r2SCAN run on SrZrO3 [Pnma] finished: maximum distance from Sr to its first-shell neighbors = 2.907 angstrom
r2SCAN run on CaSrSi [No. 62], +1% (001) biaxial strain finished: maximum distance from Sr to its first-shell neighbors = 3.835 angstrom, ε⊥ (normal to the (001) plane) = -0.800 %
PBEsol run on HfSrO3 [No. 74], +1% axial strain in the [100] direction finished: maximum distance from Sr to its first-shell neighbors = 2.620 angstrom, average transverse strain = -0.228 %
PBE run on Ru2SrBaO6 [No. 44], -2.4% (001) biaxial strain finished: maximum distance from Sr to its first-shell neighbors = 3.271 angstrom, ε⊥ (normal to the (001) plane) = 2.055 %